Simulation summary

Si(100)-(2×1), with one H on each dimer atom, band of the Si-H stretch of SiH bonded to three Si (4 modes per cell) at the reacting site before the step Si-H* + RuCp2 → Si-Ru(C5H5)* + CpH, 1.2 nm² cell; rev-vdW-DF2; mean harmonic wavenumber weighted by IR intensity 2082 cm^-1
monoclinic ordered Hf₀.₅Zr₀.₅O₂ [Pc], F-vacancy pair (FO–VO), polar orthorhombic phase, Hf and Zr in alternate (001) planes, charge +1, on the O site with 2 Hf at 2.12 to 2.24 Å and 2 Zr at 2.15 to 2.26 Å and the O site with 2 Hf at 2.04 to 2.13 Å and 1 Zr at 2.17 Å, atom: O with 2 Hf at 2.11 to 2.15 Å and 2 Zr at 2.18 to 2.23 Å, 2.7 Å from the defect; r2SCAN ΔSCF (remark: such values missed their lab check); ΔE_B(O 1s) relative to the same site in the perfect lattice 0.35 eV; O 1s core-level shift with respect to the site-averaged pristine bulk value 0.57 eV; initial-state contribution to the O 1s core-level shift relative to the same site in the perfect crystal 0.40 eV; final-state contribution to the O 1s core-level shift relative to the same site in the perfect crystal -0.05 eV
neutral Ir atom interacting with a neutral Pb atom in vacuum, lowest state found, a positive value means Pb is the positive end of the dipole; scalar-relativistic r2SCAN; μ(R = 1 Å) 1.05 D; μ(R = 1.1 Å) 0.34 D; μ(R = 1.2 Å) 0.42 D; μ(R = 1.3 Å) 0.72 D; μ(R = 1.4 Å) 0.98 D; μ(R = 1.5 Å) 1.10 D
the reaction CNC* → CN* + C* on Ni(111); rev-vdW-DF2 (remark: not checked against measurements); energy of reaction with all species adsorbed separately -0.41 eV
CF₂C(O)CHC(CF₃)O adsorbed on Al-terminated theta-CuAl₂(001); r2SCAN+rVV10//rev-vdW-DF2 (remark: the same calculation in rev-vdW-DF2 missed its lab check); formation energy with H₂O(g), CH₄(g), HF(g) and H₂(g) as reference species 6.95 eV
the gas-phase ion-pair formation e⁻ + PdH → Pd⁺ + H⁻ + e⁻; B2GP-PLYP-D3(BJ)//ωB97X-D3(BJ) (remark: not checked against measurements; includes a large, rough spin-orbit shift); 0 K thermochemical limit for the reaction 9.95 eV
methyl-functionalized amorphous SiO₂ (model of SiOCH) with 2.8 Si-CH₃/nm² and 1.4 OH/nm², reaction Ru(tmm)(CO)3 → Ru(tmm)(CO)2* + CO (Ru(tmm)(CO)3 = tricarbonyl(trimethylenemethane)ruthenium) at a full inhibitor layer of butyl(dimethylamino)dimethylsilane (bound by SiMe2(nBu)(NMe2) + H* → SiC6H15* + C2H7N; 0.7 per nm²), 1.45 nm² of surface per supercell; optB88-vdW//r2SCAN+rVV10 (remark: not checked against measurements; from a constrained structure, not a true saddle; one patch of a glass that a learned potential made; the slab may have a lower form); transition-state energy relative to the separated reactants 1.05 eV; reaction barrier from the adsorbed state 1.88 eV; ΔE_TS, inhibited minus uninhibited surface, each at its best site 0.11 eV
Hf₂Si₂O₅N₂ (amorphous), reaction Hf-N + HF → Hf-F + H-N of one molecule with one Hf-N bond, single site chosen for a low-energy transition state: bond length 2.21 Å, Hf under attack with 3 O and 4 N neighbors, departing N with 2 Si and 2 Hf neighbors and angles to the bond of 94°, 94° and 142°; PBE0-D3(BJ) on r2SCAN+rVV10 geometries (remark: a learned potential made the glass); calculated E_g(Γ) before the molecule arrives 4.85 eV
orthorhombic scandium monosilicide (ScSi) [Cmcm], off-center substitutional Cl at the Si site; r2SCAN; ΔV_rel, 192-site supercell 6.8 Å^3; distance from the point-defect atom to the closest scandium atom 2.34 Å; displacement of the Cl defect atom from its site center 0.74 Å; Bader charge on the Cl point-defect atom -1.00 e
a free-standing (110) film of 8 cation layers cut from monoclinic (P21/c) ZrO2, with 5 H2O taken up on each face per 39 Å² cell; LDA on r2SCAN+rVV10 geometries (remark: not checked against measurements); formation energy relative to monoclinic P21/c bulk and gas-phase H₂O at 0 K -443.7 meV per cation
a-HfO₂ with an OH site density of 6.7 sites/nm², dimethylbis(methylcyclopentadienyl)hafnium adsorbed on a full inhibitor layer of aniline (bound by aniline + OH* → C6H6N* + H2O; 4.2 per nm²), 1.19 nm² of surface per supercell; HSE06-D3(BJ)//r2SCAN+rVV10 (remark: not checked against measurements; crowded by its periodic images; one patch of a glass that a learned potential made); energy of molecular adsorption, with negative values meaning bound -0.79 eV
CH₂CNH adsorbate on the Hf/N-terminated HfN(100) facet; RPBE//rev-vdW-DF2 (remark: the same calculation in rev-vdW-DF2 missed its lab check on binding energies); Gibbs adsorption energy within the harmonic approximation at 200 °C and 10 Pa -0.41 eV; Gibbs adsorption energy within the harmonic approximation at 300 °C and 10 Pa -0.12 eV; Gibbs adsorption energy within the harmonic approximation at 400 °C and 10 Pa 0.15 eV
Er-doped polar orthorhombic HfO₂ (Pca2₁) with Er on 6.25% of cation sites and charge-compensating vacancies on 1.56% of O sites, film orientation (001), biaxial strain +2%, alloy model: one Hf₃₀Er₂O₆₃ SQS, domain state: single, tensor axes: 1 = long axis, 3 = P direction from the fluorite reference; LDA (remark: not checked against measurements); 33 component of the piezoelectric stress tensor e -1.91 C m⁻²; 31 component of the piezoelectric stress tensor e -2.00 C m⁻²; 32 component of the piezoelectric stress tensor e -1.50 C m⁻²; 15 component of the piezoelectric stress tensor e -0.39 C m⁻²; 24 component of the piezoelectric stress tensor e 0.52 C m⁻²
ZB indium monoarsenide, Fe at an interstitial site (Feᵢ), atoms exchanged with reservoirs of the pure elements; rev-vdW-DF2 with HSE06 band edges (remark: a lower state may be missing; not checked against measurements); E_form (E_F at midgap) 1.68 eV; defect charge state q (E_F at midgap) 2 e
gas-phase dissociative ionization e⁻ + AlMe(SMe) → Al(SMe)⁺ + CH3 + 2 e⁻; r2SCAN-D4//ωB97X-D3(BJ) (remark: not checked against measurements); 0 K thermochemical limit for the reaction 9.86 eV
pristine Ru(0001), reaction [C4H7O]* + Ru(EtCp)(dmpd) → dmpd* + [C4H7O]Ru(EtCp)* (Ru(EtCp)(dmpd) = (2,4-dimethylpentadienyl)(ethylcyclopentadienyl)ruthenium) at a full inhibitor layer of butanal (bound by butanal → C4H7O* + ½ H2; 3.8 per nm²), 1.57 nm² of surface per supercell; r2SCAN+rVV10 (remark: not checked against measurements; from a constrained structure, not a true saddle); transition-state energy relative to the separated reactants 4.67 eV; reaction barrier from the adsorbed state 5.40 eV
hexagonal Ta₂AlC [P6₃/mmc], Co at the Ta position (CoTa); PBEsol on r2SCAN geometries (remark: not checked against measurements); solution energy of Co relative to bulk Co and bulk Ta 2.22 eV
fluorinated anatase TiO2(001), with 4.7 terminal F per nm², etch step HBr(g) → Br (on 1 Ti) + H (on 1 O) (HBr splitting its H-Br bond, starting over Ti and O), periodic surface cell, 1.28 nm² in area; ωB97M-V//r2SCAN+rVV10 (remark: not checked against measurements); energy of adsorption before the reaction step (negative if bound) -0.32 eV; reaction energy from the separated reactants to the product -0.74 eV
the reaction SiH3CH2CHCH2* → SiH2CH2CHCH2* + H* on Co/Si-terminated CoSi(100); rev-vdW-DF2 (remark: not checked against measurements); energy of reaction with all species adsorbed separately -0.49 eV
GaAs (F-43m) with N on 3.12% of the As sites (6.9×10²⁰ cm⁻³), periodic array of neutral dopants, at the undoped r2SCAN lattice, no spin-orbit coupling; r2SCAN (remark: not checked against measurements); number of free carriers each dopant contributes to the host bands 0.00
wurtzite GaN [P63mc], interstitial Co; DD-RSH-CAM (remark: a lower state may be missing; this method missed its lab check on levels); zero-phonon line (ZPL) for hole capture at q = +1 2.27 eV; relaxation energy E_rel (hole capture, initial charge +1) 0.66 eV; mean energy of the phonons coupled to hole capture by a centre of charge +1 74 meV; Huang–Rhys factor (lower bound) for hole capture in the +1 charge state 8.9; classical activation energy for non-radiative capture of a hole by the defect with charge +1 0.99 eV; PL band maximum ħω_max for radiative capture of a VBM hole in charge state +1 1.61 eV
electron-induced cleavage of a free VO(NH₂)₂ molecule into neutral VO(NH₂), the NH₂⁺ fragment ion and 2 outgoing electrons; ωB97M-V//ωB97X-D3(BJ) (remark: not checked against measurements; unsure, as CCSD(T) disagrees); 0 K thermochemical limit for the reaction 15.06 eV
CF₃COOH adsorbed on a bare Cu₂O(111) slab, coverage 0.81 per nm², reacted: split into C2O2F3 (on Cu) and H (on O), 1 O-H bond opened; r2SCAN+rVV10 (remark: not checked against measurements; other products may be lower); energy of reactive adsorption from the gas phase, negative for exothermic adsorption -1.68 eV
trigonal ditantalum carbide (Ta₂C) [P3̄m1], W impurity, chemical-potential range limited by precipitation of the pure elements or by vacancies forming spontaneously, without other compounds as competing phases; PBEsol on r2SCAN geometries (remark: the same calculation in r2SCAN missed its lab check); equilibrium activation energy Q for diffusion via Ta vacancies in the Ta-rich limit, measured from its lowest-energy site 9.48 eV; Q (V_Ta mechanism, equilibrium, C-rich, from the most stable site) 8.48 eV